Simulation summary

Q: What does r2SCAN+SOC give for ZrNb3C2N2 (P4/mmm)?
A: The calculated band gap is 0.00 eV.

Task: estimate the LDA+SOC result for BiCd3ClI2 (Pm) (remark: without LO-TO splitting).
Answer: top optical phonon 216 cm⁻¹